Computed values

Formula & Space group & Case & Method & Calculated band gap [eV] \\
\hline
thallium copper zirconium sulfide (Tl$_{2}$Cu$_{2}$ZrS$_{4}$) & C2/m, No. 12 & (010) slab, 3.7 Å slab & GGA-PBEsol & 0.91 \\